Computed values

We ran r²SCAN-D4//ωB97X-D3(BJ) on the gas-phase dissociative ionization e⁻ + AlCl2(NHMe) → AlCl(NHMe)⁺ + Cl + 2 e⁻ (remark: not checked against measurements) and found that its thermochemical threshold at 0 K is 12.33 eV.
When the gas-phase dissociative electron attachment e⁻ + La(iPr-fmd)2 → La(iPr-fmd) + iPr-fmd⁻ (iPr-fmd: N,N'-diisopropylformamidinato) is calculated with r²SCAN-D4//ωB97X-D3(BJ) (remark: not checked against measurements; a ground state's spin is unsure), the thermochemical threshold at 0 K is 2.96 eV.
We ran B2GP-PLYP-D3(BJ)//ωB97X-D3(BJ) on the gas-phase dissociative electron attachment e⁻ + SiMe3Et → SiMe2Et + CH3⁻ (remark: not checked against measurements) and found that its thermochemical threshold at 0 K is 3.90 eV.
When the gas-phase dissociative electron attachment e⁻ + ZnHEt → ZnEt + H⁻ is calculated with ωB97M-V//ωB97X-D3(BJ) (remark: not checked against measurements), the thermochemical threshold at 0 K is 2.58 eV.
When the gas-phase dissociative ionization e⁻ + HfCl(NMe2) → Hf(NMe2) + Cl⁺ + 2 e⁻ is calculated with PBE0-D3(BJ)//ωB97X-D3(BJ) (remark: not checked against measurements; the spin-orbit correction may lower a closed shell slightly too much), the thermochemical threshold at 0 K is 18.14 eV.
We ran ωB97M-V//ωB97X-D3(BJ) on the gas-phase dissociative ionization e⁻ + AlH(NHtBu) → AlH⁺ + NHtBu + 2 e⁻ (remark: not checked against measurements) and found that its thermochemical threshold at 0 K is 10.84 eV.
When dissociative electron capture by gaseous BCl3(OH2) to form atomic chlorine and BCl2(OH2)⁻ (a loose cluster of fragments) is calculated with B2GP-PLYP-D3(BJ)//ωB97X-D3(BJ) (remark: not checked against measurements), the thermochemical threshold at 0 K is 3.36 eV.
We ran PBE0-D3(BJ)//ωB97X-D3(BJ) on the gas-phase electron-impact dissociative ionization RuO2F + e⁻ → F⁺ + RuO2 + 2e⁻ (remark: not checked against measurements) and found that its thermochemical threshold at 0 K is 21.49 eV.
When the gas-phase dissociative ionization e⁻ + La(SH)3 → La(SH)2 + SH⁺ + 2 e⁻ is calculated with B2GP-PLYP-D3(BJ)//ωB97X-D3(BJ) (remark: not checked against measurements), the thermochemical threshold at 0 K is 14.29 eV.
When dissociative electron attachment to gas-phase CH3CHF2 yielding CH3CF2⁻ + H (parent molecule: 1,1-difluoroethane) is calculated with r²SCAN-D4//ωB97X-D3(BJ) (remark: not checked against measurements), the thermochemical threshold at 0 K is 3.53 eV.
When the gas-phase dissociative electron attachment e⁻ + La(NH2)3 → La(NH2)2⁻ + NH2 is calculated with PBE0-D3(BJ)//ωB97X-D3(BJ) (remark: not checked against measurements), the thermochemical threshold at 0 K is 3.33 eV.
When the gas-phase dissociative ionization e⁻ + MoO2Cl(NMe2) → MoO2Cl + NMe2⁺ + 2 e⁻ is calculated with B2GP-PLYP-D3(BJ)//ωB97X-D3(BJ) (remark: not checked against measurements; a ground state's spin is unsure; the ion is taken intact, though it has a lower isomer), the thermochemical threshold at 0 K is 12.70 eV.
We ran B2GP-PLYP-D3(BJ)//ωB97X-D3(BJ) on the gas-phase dissociative electron attachment e⁻ + AlH2Br → AlH2 + Br⁻ (remark: not checked against measurements) and found that its thermochemical threshold at 0 K is 1.16 eV.
We ran CCSD(T)//ωB97X-D3(BJ) on the gas-phase dissociative ionization e⁻ + nBuOH → CH2CH2OH + C2H5⁺ + 2 e⁻ (parent molecule: 1-butanol) and found that its thermochemical threshold at 0 K is 11.84 eV.
When the gas-phase ion-pair formation e⁻ + Ru(cod)(CO) → Ru(cod)⁻ + CO⁺ + e⁻ (cod: 1,5-cyclooctadiene) is calculated with B2GP-PLYP-D3(BJ)//ωB97X-D3(BJ) (remark: not checked against measurements), the thermochemical threshold at 0 K is 15.84 eV.
When the gas-phase dissociative electron attachment e⁻ + Cu(acac)(NH3) → Cu(NH3)⁻ + acac (acac: acetylacetonato) is calculated with r²SCAN-D4//ωB97X-D3(BJ) (remark: not checked against measurements), the thermochemical threshold at 0 K is 3.75 eV.